Simulation summary

According to WC, Ni2AuCu (P4mm) has a net moment of 0.24 μB per atom.

According to DFT-PBEsol, the (100) surface of Fe4Pt2Pd2Ni (C2/m) (16.1 Å film) has a net moment of 1.53 μB per atom.

According to HISS, the (0 0 1) surface of CuCo2As2O8 (P-1) (6.2 Å film) has a net moment of 0.54 μB per atom.

At the PBEsol+SOC level, EuCuOSe (P4/nmm) shows a net moment of 1.52 μB per atom.

At the HSEsol level, the (111) surface of Rb2ReCl6 (Fm-3m) (11.5 Å film) (remark: not the ground state) shows a net moment of 0.33 μB per atom.

According to DFT-PBEsol, the (0 1 0) surface of Sc3CoCu2 (Cmmm) (20.2 Å film) has a net moment of 0.03 μB per atom.

In the lab, MnAlGe (P4/nmm) shows a saturation moment per atom of 0.567 μB (Cu2Sb type). At the DFT-PBEsol level, Cu2Sb-type manganese aluminum germanide (P4/nmm) shows a net moment of 0.58 μB per atom.

According to DFT-r2SCAN, HfCrFeAl (F-43m) has a net moment of 0.75 μB per atom.

At the DFT-HSE06 level, La4Co3NiO10 (P-1) shows a net moment of 0.39 μB per atom.

According to mTASK, Ti5Tl3 (Cmmm) has a net moment of 1.06 μB per atom.

At the DFT-r2SCAN level, YHf4Co5 (P4/mmm) shows a net moment of 0.42 μB per atom.

At the DFT-r2SCAN level, FeCoZn (I4mm) shows a net moment of 1.53 μB per atom.

At the DFT-HSE06 level, MnFeCo3NiPd2 (C2/m) shows a net moment of 1.87 μB per atom.

According to optB86b-vdW+SOC, the (1 1 0) surface of NbRu2Fe (P4/mmm) (6.6 Å film) has a net moment of 0.81 μB per atom.

According to DFT-HSE06, Co5NiB2 (C2) has a net moment of 1.12 μB per atom.

According to DFT-PBEsol, the (0001) surface of CrPt3 (P63/mmc) (11.2 Å film) has a net moment of 0.64 μB per atom.

At the DFT-HSE06 level, the (1 0 0) surface of CaMnRhP2 (I-4m2) (5.9 Å film) shows a net moment of 0.79 μB per atom.

According to OFR2, Mn3VCr3Ru (Pmmm) (remark: doubtful) has a net moment of 0.51 μB per atom.

According to r2SCAN-L, ZrFeNi3Pd (R3m) has a net moment of 0.62 μB per atom.

At the EV93 level, the (0 1 0) surface of UTi2O6 (C2/m) (7.5 Å film) shows a net moment of 0.22 μB per atom.

At the DFT-PBEsol level, NbCo8 (Immm) shows a net moment of 1.08 μB per atom.

At the DFT-r2SCAN level, the (110) surface of Rh2CoSe6 (C2/m) (3.6 Å film) shows a net moment of 0.16 μB per atom.

According to WC, the (1 1 0) surface of Mn4Fe2PtNi3 (P4mm) (4.0 Å film) has a net moment of 2.34 μB per atom.

At the PBEsol+U level, plutonium(III) oxybromide (PuOBr) (P4/nmm) shows a net moment of 1.67 μB per atom.

At the PBEsol+U+SOC level, the (010) surface of DyMoB4 (Pbam) (11.6 Å film) shows a net moment of 0.83 μB per atom.

At the DFT-PBEsol level, the (11-20) surface of Co2AgCu (R-3m) (5.2 Å film) shows a net moment of 0.87 μB per atom.

At the DFT-PBEsol level, the (1 0 0) surface of TbZrSb (I4/mmm) (4.2 Å film) shows a net moment of 2.24 μB per atom.

At the DFT-HSE06 level, the (110) surface of Ir4Co (I4/m) (12.6 Å film) shows a net moment of 0.50 μB per atom.

According to optB86b-vdW+SOC, CmAs (Fm-3m) has a net moment of 3.27 μB per atom.

According to DFT-PBEsol, the (1 1 0) surface of Mn2IrSi (F-43m) (4.1 Å film) has a net moment of 1.94 μB per atom.

According to rVV10, neptunyl difluoride (NpO2F2) (R-3m) has a net moment of 0.20 μB per atom.

According to vdW-DF2, the (1 1 0) surface of half-Heusler MnRhSb (10.6 Å film) has a net moment of 1.20 μB per atom.